Simulation summary

compound & system & theory & remark & result \\
\hline
bare TiN(100) & reaction [C6H4N3]* + Mo(CO)6 → [C6H4N3]Mo(CO)5* + CO at a full inhibitor layer of benzotriazole (bound by benzotriazole → C6H4N3* + ½ H2; 5.0 per nm²), 1.78 nm² cell, gas at 10 Pa & transition-state theory on rev-vdW-DF2//r²SCAN+rVV10 & not checked against measurements; from a constrained structure, not a true saddle; the final products' energy is unknown; with estimated vibrations & log10 of the net rate per site in s⁻¹, ignoring competing reactions (150 °C) -78.2; log10 of the net rate per site in s⁻¹, ignoring competing reactions (250 °C) -63.6; log10 of the net rate per site in s⁻¹, ignoring competing reactions (350 °C) -53.7 \\
a-HfO$_{2}$ slab with 6.7 surface OH per nm² & reaction O-H* + Hf(MeCp)2Me(OMe) → O-Hf(MeCp)2(OMe)* + CH4 (Hf(MeCp)2Me(OMe) = methoxo(methyl)bis(methylcyclopentadienyl)hafnium) at a full inhibitor layer of ethanol (bound by EtOH + OH* → C2H5O* + H2O; 5.9 per nm²), less one molecule per cell,, 1.19 nm² cell, gas at 10 Pa & transition-state theory on HSE06-D3(BJ)//r²SCAN+rVV10 & not checked against measurements; a spectator ligand has slipped on or left its metal; one patch of a glass that a learned potential made; with estimated vibrations & log10 of the net rate per site in s⁻¹, ignoring competing reactions (150 °C) -22.5; log10 of the net rate per site in s⁻¹, ignoring competing reactions (250 °C) -19.1; log10 of the net rate per site in s⁻¹, ignoring competing reactions (350 °C) -16.8 \\
pristine W(110) & reaction MoCl5 → MoCl4* + Cl* at a full inhibitor layer of butanethiol (bound by BuSH → C4H9S* + ½ H2; 6.1 per nm²), 1.48 nm² cell, gas at 10 Pa & transition-state theory on rev-vdW-DF2//r²SCAN+rVV10 & not checked against measurements; each molecule is taken to wait as the bound ion; from a constrained structure, not a true saddle; the adsorbed precursor is ionized, so this holds only at about one per cell; the final products' energy is unknown; the inhibitors move aside, over an unknown barrier; the top may be a constrained point on the way into the layer; with estimated vibrations & log10 of the net rate per site in s⁻¹, ignoring competing reactions (250 °C) -26.9; log10 of the net rate per site in s⁻¹, ignoring competing reactions (400 °C) -21.1; log10 of the net rate per site in s⁻¹, ignoring competing reactions (550 °C) -17.4 \\
hydroxylated hexagonal La$_{2}$O$_{3}$(0001) (10.0 OH/nm²) & reaction O-H* + HfCp(NMe2)3 → O-Hf(NMe2)3* + CpH (HfCp(NMe2)3 = (cyclopentadienyl)tris(dimethylamido)hafnium), 1.20 nm² cell, gas at 10 Pa & transition-state theory on ωB97M-V//r²SCAN+rVV10 & r2SCAN+rVV10 missed its lab check on sticking probabilities; a lower path may exist; includes a rearrangement of the surface; other bonds change too; the slab has a lower form; the surface has many forms, and lower ones may exist; with estimated vibrations & log10 of the net rate per site in s⁻¹, ignoring competing reactions (150 °C) 2.4; log10 of the net rate per site in s⁻¹, ignoring competing reactions (250 °C) 0.9; log10 of the net rate per site in s⁻¹, ignoring competing reactions (350 °C) -0.2; log10 of the net rate per site in s⁻¹, ignoring competing reactions (450 °C) -0.9 \\
a-Ta$_{2}$O$_{5}$ slab with 4.7 surface OH per nm² & reaction O-H* + Ru(PhEt)(Et-chd) → O-Ru(PhEt)(Et-chd·H)* (Ru(PhEt)(Et-chd) = (1-ethyl-1,4-cyclohexadiene)(ethylbenzene)ruthenium), 1.27 nm² cell, gas at 10 Pa & transition-state theory on optB88-vdW//r²SCAN+rVV10 & r2SCAN+rVV10 missed its lab check on sticking probabilities; a lower path may exist; a structure isn't fully relaxed; one patch of a glass that a learned potential made; the path runs on past a lower product; the product can fall back, so it assumes a further step that takes 1 s; the slab has a lower form & log10 of the net rate per site in s⁻¹, ignoring competing reactions (150 °C) -7.4; log10 of the net rate per site in s⁻¹, ignoring competing reactions (250 °C) -6.5; log10 of the net rate per site in s⁻¹, ignoring competing reactions (350 °C) -7.7; log10 of the net rate per site in s⁻¹, ignoring competing reactions (450 °C) -8.9 \\
bare Cu(111) & reaction SiH2(NEt2)2 → C8H21N2Si* + H* (by C-H scission; SiH2(NEt2)2 = bis(diethylamino)silane) at a full inhibitor layer of aniline (bound by aniline → C6H6N* + ½ H2; 5.4 per nm²), 1.48 nm² cell, gas at 10 Pa & transition-state theory on rev-vdW-DF2//r²SCAN+rVV10 & not checked against measurements; a surface atom is drawn up, over an unknown barrier; from a constrained structure, not a true saddle; the final products' energy is unknown; with estimated vibrations & log10 of the net rate per site in s⁻¹, ignoring competing reactions (150 °C) -27.2; log10 of the net rate per site in s⁻¹, ignoring competing reactions (250 °C) -22.5; log10 of the net rate per site in s⁻¹, ignoring competing reactions (350 °C) -19.3 \\
Cu2O(100) with 5.6 bridging OH per nm² (a model of copper's native oxide), carrying the product of Ru(cymene)(chd) → C16H21Ru* + H* (by C-H scission, and then H2O leaves to the gas, taking the surface's OH with it) & reaction Ru(cymene)(C6H7)* + H2 → Ru(C6H7)(H2)* + cymene (with the co-reactant's H-H bond parted), 1.43 nm² cell, gas at 10 Pa & transition-state theory on rev-vdW-DF2//r²SCAN+rVV10 & not checked against measurements; a lower path may exist; crowded by its periodic images; from a constrained structure, not a true saddle; the precursor's own reaction is doubtful; with estimated vibrations & log10 of the net rate per site in s⁻¹, ignoring competing reactions (150 °C) -14.9; log10 of the net rate per site in s⁻¹, ignoring competing reactions (250 °C) -11.3; log10 of the net rate per site in s⁻¹, ignoring competing reactions (350 °C) -8.9; log10 of the net rate per site in s⁻¹, ignoring competing reactions (450 °C) -7.1 \\
α-cristobalite SiO$_{2}$(101) with a surface OCH$_{3}$ density of 4.9 nm⁻² & reaction Ru(tmm)(CO)3 → Ru(tmm)(CO)2* + CO (Ru(tmm)(CO)3 = tricarbonyl(trimethylenemethane)ruthenium), 1.63 nm² cell, gas at 10 Pa & transition-state theory on r²SCAN+rVV10 & this method missed its lab check on sticking probabilities & log10 of the net rate per site in s⁻¹, ignoring competing reactions (150 °C) -16.1; log10 of the net rate per site in s⁻¹, ignoring competing reactions (250 °C) -13.0; log10 of the net rate per site in s⁻¹, ignoring competing reactions (350 °C) -10.9; log10 of the net rate per site in s⁻¹, ignoring competing reactions (450 °C) -9.4 \\